Simulation summary

B3LYP-D4/C-PCM run on the second transition state in the aqueous cleavage of the Si-O bond of Si-OH at a corner of the cage Si4O6, whose other corners bear H (a cluster model of SiO2) by H3PO4, 3 further explicit waters, etchant at 1 mol/L, associative path; at this point: H transfer finished: Si(central)–O(leaving) bond length = 1.788 Å, magnitude of the imaginary vibrational frequency = 554 cm⁻¹
B3LYP-D4/C-PCM run on second intermediate species formed as HF splits the silicon–oxygen bond of Si(OSiH3)2(OH)-OSiH3 (a cluster mimicking SiO2) in aqueous solution, 3 further explicit waters, etchant at 1 mol/L, associative path; at this point: adduct finished: Si(central)–O(leaving) bond length = 1.940 Å, silicon–fluorine distance in the new bond = 1.687 Å, angle of the new bond relative to the bond to the leaving group = 176 deg
B3LYP-D4/C-PCM run on first transition state in the aqueous cleavage of the Si-O bond of Si(OH)3-OTi(OH)3 (a cluster model of a silicate of Ti) by water (helped by H3PO4), 3 further explicit waters, etchant at 1 mol/L, associative path; at this point: Si-O forms finished: Si(central)–O(leaving) bond length = 1.689 Å, magnitude of the imaginary vibrational frequency = 117 cm⁻¹, r(Si–O, forming) = 2.299 Å, angle between the forming bond and the leaving-group bond = 180 deg
B3LYP-D4/C-PCM run on first transition state in the aqueous cleavage of the Si-O bond of Si(OH)2F-OSiH3 (a cluster model of SiO2) by acid hydrolysis with H3O⁺, 6 further explicit waters, etchant at 1 mol/L, associative path; at this point: Si-O forms finished: Si(central)–O(leaving) bond length = 1.624 Å, magnitude of the imaginary vibrational frequency = 152 cm⁻¹, r(Si–O, forming) = 2.264 Å, angle between the forming bond and the leaving-group bond = 83 deg
B3LYP-D4/C-PCM run on third transition state in the aqueous cleavage of the Si-O bond of Si(OSi(OH)3)(OH)2-OSi(OH)3 (a cluster model of SiO2) by water, 3 further explicit waters, in pure water, associative path; at this point: Si-O breaks (remark: a structure keeps a stray imaginary mode) finished: Si(central)–O(leaving) bond length = 2.187 Å, magnitude of the imaginary vibrational frequency = 87 cm⁻¹
B3LYP-D4/C-PCM run on third transition state in the aqueous cleavage of the Si-O bond of SiF-O at a corner of the cage Si4O6, whose other corners bear H (a cluster model of SiO2) by acid hydrolysis with H3O⁺, 3 further explicit waters, etchant at 1 mol/L, associative path; at this point: H transfer finished: Si(central)–O(leaving) bond length = 1.858 Å, magnitude of the imaginary vibrational frequency = 370 cm⁻¹
B3LYP-D4/C-PCM run on second transition state in the aqueous cleavage of the Si-O bond of SiF3-OSiH3 (a cluster model of SiO2) by water (helped by NH4⁺), 3 further explicit waters, etchant at 1 mol/L, associative path; at this point: H transfer finished: Si(central)–O(leaving) bond length = 1.647 Å, magnitude of the imaginary vibrational frequency = 328 cm⁻¹
B3LYP-D4/C-PCM run on Si(OH)3-OC2H5 dissolved in water, prior to attack on the bond marked by the dash finished: Si(central)–O(leaving) bond length = 1.627 Å
B3LYP-D4/C-PCM run on second intermediate species formed as H3PO4 splits the silicon–oxygen bond of SiF3-OSi(OH)2F (a cluster mimicking SiO2) in aqueous solution, 3 further explicit waters, etchant at 1 mol/L, associative path; at this point: adduct finished: Si(central)–O(leaving) bond length = 1.700 Å
B3LYP-D4/C-PCM run on the third transition state in the aqueous cleavage of the Si-O bond of SiF3-OSi(OH)2F (a cluster model of SiO2) by HF2⁻, 3 further explicit waters, etchant at 1 mol/L, associative path; at this point: H transfer finished: Si(central)–O(leaving) bond length = 1.884 Å, magnitude of the imaginary vibrational frequency = 463 cm⁻¹
B3LYP-D4/C-PCM run on the third transition state in the aqueous cleavage of the Si-O bond of Si(C2H5)(OH)2-OSiH3 (a cluster model of a low-k film or a silane's monolayer) by HF, 3 further explicit waters, etchant at 1 mol/L, associative path; at this point: Si-O breaks finished: Si(central)–O(leaving) bond length = 2.333 Å, magnitude of the imaginary vibrational frequency = 117 cm⁻¹
B3LYP-D4/C-PCM run on the second transition state in the aqueous cleavage of the Si-O bond of Si(OH)3-OSiF3 (a cluster model of SiO2) by HF with H3O⁺, 3 further explicit waters, etchant at 1 mol/L, its parts already together, associative path; at this point: Si-O breaks and H transfer finished: Si(central)–O(leaving) bond length = 2.128 Å, magnitude of the imaginary vibrational frequency = 78 cm⁻¹
ωB97X-D3(BJ) run on gaseous SiOBr2, name: dibromooxosilicon finished: d(Si–O) = 1.507 Å, distance from central Si to ligand Br = 2.161 Å, ∠Br–Si–Br = 109 deg, Br–Si–O angle = 125 deg
B3LYP-D4/C-PCM run on fifth transition state in the aqueous cleavage of the Si-O bond of Si(OH)3-OAl(OH)3⁻ (a cluster model of a silicate of Al) by HF with H3O⁺, 3 further explicit waters, etchant at 1 mol/L, its parts already together, associative path; at this point: Si-O breaks finished: Si(central)–O(leaving) bond length = 2.257 Å, magnitude of the imaginary vibrational frequency = 142 cm⁻¹
B3LYP-D4/C-PCM run on second intermediate species formed as HF splits the silicon–oxygen bond of Si(OSiH3)F2-OSiH3 (a cluster mimicking SiO2) in aqueous solution, 1 further explicit water, etchant at 1 mol/L, associative path; at this point: adduct finished: Si(central)–O(leaving) bond length = 1.876 Å
B3LYP-D4/C-PCM run on the first transition state in the aqueous cleavage of the Si-O bond of Si(CH3)3-OSiH3 (a cluster model of a low-k organosilicate) by water (helped by ethylenediamine), 3 further explicit waters, etchant at 1 mol/L, associative path; at this point: Si-O forms and H transfer finished: Si(central)–O(leaving) bond length = 1.771 Å, magnitude of the imaginary vibrational frequency = 144 cm⁻¹, r(Si–O, forming) = 2.403 Å, angle between the forming bond and the leaving-group bond = 173 deg
B3LYP-D4/C-PCM run on intermediate in the aqueous cleavage of the Si-O bond of Si(OH)2(O⁻)-OSiH3 (a cluster model of SiO2 in an alkali) by H3PO4, 3 further explicit waters, etchant at 1 mol/L, associative path; at this point: adduct finished: Si(central)–O(leaving) bond length = 1.736 Å
B3LYP-D4/C-PCM run on second transition state in the aqueous cleavage of the Si-O bond of SiF3-OPO(OH)2 (a cluster model of phosphosilicate glass) by water (helped by H3PO4), 3 further explicit waters, etchant at 1 mol/L, associative path; at this point: H transfer finished: Si(central)–O(leaving) bond length = 1.665 Å, magnitude of the imaginary vibrational frequency = 462 cm⁻¹
B3LYP-D4/C-PCM run on first transition state in the aqueous cleavage of the Si-O bond of Si(OH)2-O in the ring Si(OH)2O(SiH2O)4 (a cluster model of SiO2) by acid hydrolysis with H3O⁺, 3 further explicit waters, etchant at 1 mol/L, associative path; at this point: Si-O forms finished: Si(central)–O(leaving) bond length = 1.675 Å, magnitude of the imaginary vibrational frequency = 98 cm⁻¹, r(Si–O, forming) = 2.222 Å, angle between the forming bond and the leaving-group bond = 174 deg
B3LYP-D4/C-PCM run on first intermediate in the aqueous cleavage of the Si-O bond of Si(OH)2F-OSiH3 (a cluster model of SiO2) by water, 3 further explicit waters, in pure water, associative path; at this point: adduct finished: Si(central)–O(leaving) bond length = 1.654 Å
B3LYP-D4/C-PCM run on first-formed intermediate in the aqueous reaction of HF with the SiO2 model cluster Si(OSiH3)2(OH)-OSiH3 that cleaves the silicon–oxygen bond, 3 further explicit waters, etchant at 1 mol/L, associative path; at this point: adduct finished: Si(central)–O(leaving) bond length = 1.766 Å, silicon–fluorine distance in the new bond = 1.756 Å, angle of the new bond relative to the bond to the leaving group = 178 deg
B3LYP-D4/C-PCM run on the second intermediate in the aqueous cleavage of the Si-O bond of SiF3-OH by acid hydrolysis with H3O⁺, 3 further explicit waters, etchant at 1 mol/L, associative path; at this point: adduct finished: Si(central)–O(leaving) bond length = 1.873 Å
B3LYP-D4/C-PCM run on second intermediate in the aqueous cleavage of the Si-O bond of Si(OH)3-OSi(OH)F2 (a cluster model of SiO2) by HF with H3O⁺, 3 further explicit waters, etchant at 1 mol/L, its parts already together, associative path; at this point: adduct finished: Si(central)–O(leaving) bond length = 1.737 Å, silicon–fluorine distance in the new bond = 1.723 Å, angle of the new bond relative to the bond to the leaving group = 177 deg
B3LYP-D4/C-PCM run on the second intermediate in the aqueous cleavage of the Si-O bond of SiF3-OSi(OSiH3)3 (a cluster model of SiO2) by OH⁻, 3 further explicit waters, etchant at 1 mol/L, associative path; at this point: adduct finished: Si(central)–O(leaving) bond length = 1.729 Å
B3LYP-D4/C-PCM run on first intermediate in the aqueous cleavage of the Si-O bond of Si(OSi(OH)3)2F-OSi(OH)3 (a cluster model of SiO2) by acid hydrolysis with H3O⁺, 3 further explicit waters, etchant at 1 mol/L, associative path; at this point: adduct finished: Si(central)–O(leaving) bond length = 1.705 Å
B3LYP-D4/C-PCM run on second intermediate in the aqueous cleavage of the Si-O bond of Si(OSiH3)2F-OSiH3 (a cluster model of SiO2) by water (helped by H2SO4), 3 further explicit waters, etchant at 1 mol/L, its parts already together, associative path; at this point: adduct finished: Si(central)–O(leaving) bond length = 1.946 Å
B3LYP-D4/C-PCM run on third transition state in the aqueous cleavage of the Si-O bond of Si(CH3)(OH)2-OSiH3 (a cluster model of a low-k organosilicate) by HF with H3O⁺, 3 further explicit waters, etchant at 1 mol/L, its parts already together, associative path; at this point: Si-O breaks and H transfer finished: Si(central)–O(leaving) bond length = 2.035 Å, magnitude of the imaginary vibrational frequency = 318 cm⁻¹
B3LYP-D4/C-PCM run on third transition state in the aqueous cleavage of the Si-O bond of SiF3-OB(OH)3⁻ (a cluster model of borosilicate glass) by water (helped by H3PO4), 3 further explicit waters, etchant at 1 mol/L, associative path; at this point: H transfer finished: Si(central)–O(leaving) bond length = 1.814 Å, magnitude of the imaginary vibrational frequency = 704 cm⁻¹
B3LYP-D4/C-PCM run on second transition state in the aqueous cleavage of the Si-O bond of Si(OH)3-OZr(OH)3 (a cluster model of a silicate of Zr) by acid hydrolysis with H3O⁺, 3 further explicit waters, etchant at 1 mol/L, associative path; at this point: H transfer finished: Si(central)–O(leaving) bond length = 1.724 Å, magnitude of the imaginary vibrational frequency = 610 cm⁻¹
B3LYP-D4/C-PCM run on aqueous Si(OH)2-O in the ring Si(OH)2O(SiH2O), before any attack on the bond shown by the dash finished: Si(central)–O(leaving) bond length = 1.675 Å
B3LYP-D4/C-PCM run on second intermediate in the aqueous cleavage of the Si-O bond of Si(CH3)(OH)2-OSi(OH)3 (a cluster model of a low-k organosilicate) by HF2⁻, 3 further explicit waters, etchant at 1 mol/L, associative path; at this point: adduct finished: Si(central)–O(leaving) bond length = 2.019 Å, silicon–fluorine distance in the new bond = 1.708 Å, angle of the new bond relative to the bond to the leaving group = 175 deg
B3LYP-D4/C-PCM run on intermediate in the aqueous cleavage of the Si-O bond of Si(OH)2F-OSi(OH)3 (a cluster model of SiO2) by OH⁻ with N(CH3)4⁺, 3 further explicit waters, etchant at 1 mol/L, its parts already together, associative path; at this point: adduct finished: Si(central)–O(leaving) bond length = 1.743 Å